crystal, symmetry, system, method, remark, result
alpha-quartz silica, -, "Li in an interstitial position adjacent to a Sn-on-Si substitution, charge 0, spin 1/2, about C1 symmetry, nucleus: Li with 4 O at 1.83 to 2.00 Å and 1 Si at 2.59 Å, part of the defect, 2.9 Å from the atom with the most spin", r2SCAN on HSE06 geometries, -, contact hyperfine coupling to the lithium-7 nucleus 1.07 MHz; ⁷Li dipolar hyperfine coupling T (A∥ = a_iso + 2T) 0.90 MHz; quadrupole coupling constant χ(⁷Li) -0.15 MHz; Voronoi atomic spin population ρ 0.003 electrons
the reaction HfNI2* → HfI2* + N* on Hf/N-terminated HfN(100), -, -, rev-vdW-DF2, this method missed its lab check, "forward barrier E_a,fwd, referenced to the adsorbed reactant 3.16 eV"
InGaZnO4 (R3m) with Hf on 4% of the In sites (4.9×10²⁰ cm⁻³), -, "crystal with Ga and Zn in separate layers, periodic array of neutral dopants, at the undoped r2SCAN lattice, site symmetry 3m, no spin-orbit coupling", DFT (r2SCAN), "not checked against measurements; another form is close in energy, and other methods may prefer it", "change in VBM energy due to doping, with the host atom cores as reference 0.000 eV; spectral weight P_Km(k) of the valence band edge state 99 %; Hf-projected weight of the valence-band edge 0.0 %; conduction-band shift ΔE_c relative to the undoped crystal, aligned at the host cores 0.015 eV; retained spectral weight at the conduction band minimum (CBM) 100 %; hafnium character of the conduction band edge 0.4 %"
amorphous In-Ga-Zn oxide (In:Ga:Zn = 2:1:1), -, "O atom (of a hydroxyl; neighbours Zn at 2.08 Å (which has 4 O), In at 2.17 Å (6 O), Zn at 2.21 Å (6 O); H at 0.972 Å; 0.97 Å from the defect) at interstitial H (charge +1; as a hydroxyl; nearest metals Zn at 2.5 Å, In at 2.6 Å, Zn at 2.7 Å, Ga at 2.9 Å and Zn at 2.9 Å)", DFT (r2SCAN), "not checked against measurements; a learned potential made the glass; includes a lasting rearrangement of the glass; without the cell's charged background, about 0.2 eV higher per unit of positive charge; with the core hole its sign may differ", initial-state ΔBE(O 1s) vs. the O mean in the defect-free film 1.12 eV; initial-state ΔBE(O 1s) vs. the same atom without the defect 0.93 eV
ruthenium monosilicide (RuSi), Pm-3m, "Sb diffusion via vacancies, substitutional on the Si site, paired with V_Si", optB86b-vdW on r2SCAN geometries, the same calculation in r2SCAN missed its lab check, activation energy for diffusion with a frozen-in vacancy concentration 2.06 eV
clean Al(111), -, "ordered monolayer of the carboxylic acid C5H10O2 (R-COOH → RCOO* + ½ H2, R = butyl), grafting density 3.63 molecules/nm², 1 per simulation cell", rev-vdW-DF2, this kind of calculation missed its lab check, "coating thickness t (highest atom of the surface before coating to highest atom of the monolayer, H ignored) 5.1 Å"
the gas-phase dissociative ionization e⁻ + W(NtBu)2(NMe2)2 → W(NtBu)2(NMe2) + NMe2⁺ (rearranged) + 2 e⁻, -, -, B2GP-PLYP-D3(BJ)//ωB97X-D3(BJ), not checked against measurements, 0 K thermochemical threshold energy 9.61 eV
c-silicon, -, "Li in an interstitial position adjacent to a substitutional Zn impurity, charge 0, spin 1/2, about C1 symmetry, nucleus: Li with 1 Zn at 2.38 Å and 9 Si at 2.49 to 2.84 Å, part of the defect, 2.68 Å from the atom with the most spin", PBEsol on HSE06 geometries, probably depends on the cell's size, contact hyperfine coupling to the lithium-7 nucleus -0.79 MHz; ⁷Li dipolar hyperfine coupling T (A∥ = a_iso + 2T) -0.31 MHz; quadrupole coupling constant χ(⁷Li) 0.06 MHz; Voronoi atomic spin population ρ 0.011 electrons